an extra Co atom in amorphous Y2O3, Fermi level at mid-gap by HSE06 on r²SCAN geometries (remark: not checked against measurements; a learned potential made the glass) → most stable charge state 2 e
Ge (Fd-3m), Ag on an interstitial site at the 90° Lomer dislocation, Burgers vector 1/2⟨110⟩, line along ⟨110⟩, glide plane (001), core structure: 5/7 ring, one defect per 16.1 Å of line by HSE06 on r²SCAN geometries (remark: not checked against measurements; an electronic state is unsure; the crystal between the cell's cores is strongly sheared) → most stable charge state (at the core, Fermi level 12% of the way up the gap) 1 e, most stable charge state (in the bulk, Fermi level 12% of the way up the gap) 1 e
single interstitial Ir atom in a-GeSe$_2$, midgap Fermi level by r2SCAN (remark: not checked against measurements; a learned potential made the glass; the guest binds to a flaw of the glass in some cells) → most stable charge state 0.00 e
GaSb (F-43m), substitutional Si on the Sb site at the Ga-core 30° Shockley partial, Burgers vector 1/6⟨112⟩, line along ⟨110⟩, glide plane (111), core structure: glide set, with its core atoms paired along the line, one defect per 17.3 Å of line by HSE06 on r²SCAN geometries (remark: not checked against measurements; an electronic state is unsure) → most stable charge state (at the core, Fermi level at mid-gap) -1 e, most stable charge state (in the bulk, Fermi level at mid-gap) -1 e
single interstitial Ag atom in a-In$_2$O$_3$, midgap Fermi level by HSE06 on r²SCAN geometries (remark: not checked against measurements; a learned potential made the glass) → most stable charge state 2 e
single interstitial Rh atom in a-Ta$_2$O$_5$, midgap Fermi level by r²SCAN+rVV10 on r²SCAN geometries (remark: not checked against measurements; a learned potential made the glass) → most stable charge state 2 e
added indium atom in amorphous SiOₓ at x = 1.75, midgap Fermi level by DD-PBE0 on r²SCAN geometries (remark: not checked against measurements; the glass is a bond-switching model) → most stable charge state 1 e
extra antimony atom in phosphosilicate glass with a 1:8 P-to-Si ratio, midgap Fermi level by r²SCAN+rVV10 on r²SCAN geometries (remark: not checked against measurements; the glass is a bond-switching model) → most stable charge state 0.00 e
single interstitial Rh atom in a-As$_2$Se$_3$, midgap Fermi level by HSE06 on r²SCAN geometries (remark: the same calculation in r2SCAN missed its lab check; a learned potential made the glass; no lower charge was tried; the guest binds to a flaw of the glass in some cells) → most stable charge state -1 e
SiC (P63mc), Ta on Si's site at the C core of the basal 90° Shockley partial, 4H polytype, Burgers vector 1/3⟨1-100⟩, line along ⟨11-20⟩, glide plane (0001), core structure: glide set, with the single-period reconstruction, one defect per 12.3 Å of line by HSE06 on r²SCAN geometries (remark: not checked against measurements) → most stable charge state (at the core, Fermi level at mid-gap) 0.00 e, most stable charge state (in the bulk, Fermi level at mid-gap) 1 e, transition level above the bulk valence band (+1/0, at the core) 1.56 eV, transition level above the bulk valence band (0/-1, at the core) 1.72 eV, transition level above the bulk valence band (+1/0, in the bulk) 2.51 eV, transition level above the bulk valence band (0/-1, in the bulk) 3.13 eV
ZnO (P6$_3$mc), Cu_i at the core of the mixed threading dislocation with b = 1/3⟨11-23⟩, b = 1/3⟨11-23⟩, line direction [0001], slip plane (1-100), lowest-energy core found, one defect every 10.4 Å along the line by HSE06 on r²SCAN geometries (remark: not checked against measurements) → most stable charge state (at the core, Fermi level at mid-gap) 1 e, most stable charge state (in the bulk, Fermi level at mid-gap) 1 e
isolated La atom dissolved in borosilicate glass (B/Si = 4/15), midgap Fermi level by r2SCAN (remark: not checked against measurements; the glass is a bond-switching model) → most stable charge state 1 e